Within r2SCAN, CdGaPS (#160) is found to have a volume of 22.5 Å³/atom.